OH-terminated α-cristobalite SiO2(101), 4.9 single SiOH/nm², reaction O-Ru(EtCp)* + O3 → O-Ru(EtCpO3)* (oxidant's insertion; following O-H* + Ru(EtCp)(dmpd) → O-Ru(EtCp)* + Hdmpd; the grafted Ru is bonded to one O and one OH of the surface; dmpd = 2,4-dimethylpentadienyl), 1.63 nm² simulation cell | RPBE//r2SCAN+rVV10 (remark: not checked against measurements; a spin crossing wasn't calculated; its electronic state is in doubt; one determinant describes ozone poorly) | transition-state energy (relative to the separated reactants): 0.40 eV | reverse barrier: 0.54 eV